Simulation summary

GGA-PBEsol predicts that amorphous Ru65W35 (melt-quenched) (remark: a learned potential made the glass) has a W-to-closest-W separation (typ.) of 2.73 angstrom, a typical W→Ru NN distance of 2.51 angstrom and a Ru-to-closest-Ru separation (typ.) of 2.55 angstrom.